Simulation summary

When rutile-phase TiO2 containing 1 Sc in place of Ti and 1 Cl in place of O per 16 formula units (lowest arrangement found, stress-free, space group Cm, the ideal rutile cell's axes a ≤ b) is calculated with PBEsol on r2SCAN+rVV10 geometries (remark: this method missed its lab check; the rutile cell can't hold a distortion that may lower it), the a-axis high-frequency permittivity ε∞ is 6.67, the b-axis optical permittivity is 6.67 and the cc component of the high-frequency dielectric tensor ε∞ is 8.02.

We ran DFT-PBEsol on oxygen-deficient In-doped rutile TiO2 (2 Ti-site In and 1 O vacancy in 24 f.u.) (lowest arrangement found, stress-free, space group P1, the ideal rutile cell's axes a ≤ b) (remark: the same calculation in PBEsol on the r2SCAN+rVV10 structure missed its lab check; the rutile cell can't hold a distortion that may lower it) and found that its a-axis high-frequency permittivity ε∞ is 6.53, its b-axis optical permittivity is 6.49 and its cc component of the high-frequency dielectric tensor ε∞ is 7.75.

We ran DFT (LDA) on a perovskite BaTiO3/BaSnO3 (110) superlattice (1 and 1 cation planes in turn, stress-free, space group P4mm, pseudocubic axes a ≤ b) (remark: the same calculation in PBEsol on the r2SCAN+rVV10 structure missed its lab check) and found that its a-axis high-frequency permittivity ε∞ is 5.20, its b-axis optical permittivity is 5.20 and its cc component of the high-frequency dielectric tensor ε∞ is 5.02.

We ran DFT (LDA) on an anatase TiO2 supercell of 16 formula units with 3 P and 1 Li substituting for Ti (lowest arrangement found, stress-free, space group P1, the ideal anatase cell's axes a ≤ b) (remark: the same calculation in PBEsol on the r2SCAN+rVV10 structure missed its lab check) and found that its a-axis high-frequency permittivity ε∞ is 5.39, its b-axis optical permittivity is 5.25 and its cc component of the high-frequency dielectric tensor ε∞ is 4.99.

When SrTiO3 in the perovskite structure with 2 Na and 2 Ta substituting for Sr and Ti, respectively, per 8 f.u. (one quasi-random cell, stress-free, space group Cm, pseudocubic axes a ≤ b ≤ c) is calculated with DFT (LDA) (remark: the same calculation in PBEsol on the r2SCAN+rVV10 structure missed its lab check), the a-axis high-frequency permittivity ε∞ is 5.86, the b-axis optical permittivity is 5.90 and the cc component of the high-frequency dielectric tensor ε∞ is 5.90.

We ran PBEsol on r2SCAN+rVV10 geometries on the Ruddlesden-Popper phase Ba4Hf3O10 ((001) film at 0% biaxial strain, space group I4/mmm, the ideal Ruddlesden-Popper cell's axes a ≤ b) (remark: this method missed its lab check) and found that its a-axis high-frequency permittivity ε∞ is 4.58, its b-axis optical permittivity is 4.58 and its cc component of the high-frequency dielectric tensor ε∞ is 4.61.